DFT results

SiH2CH3 adsorbed on Ru/Si-terminated CsCl-type RuSi(110) precovered with 13.4 O per nm², 0.97 nm² cell
functional: rev-vdW-DF2
remark: the surface itself rearranges; the layer rearranges into a lower form than its reference; the layer has a lower arrangement that the search missed; may include a further rebuilding of the surface
shortest Si–Ru bond length between adsorbate and surface: 2.45 Å
shortest bond from adsorbate Si to surface Si: 2.90 Å
internal C-H bond length of the adsorbate: 1.10 Å
internal C-Si bond length of the adsorbate: 1.88 Å
r_max(Si–H), adsorbate-internal bonds: 1.51 Å

dimethylaminosilane on a clean ruthenium (10-10) surface, coverage 1.09 per nm², reacted: split into SiC2H6N (on Ru) and 3 × H (on Ru), 3 Si-H bonds opened
functional: r2SCAN+rVV10
shortest bond from adsorbate Si to surface Ru: 2.44 Å
shortest bond from adsorbate H to surface Ru: 1.82 Å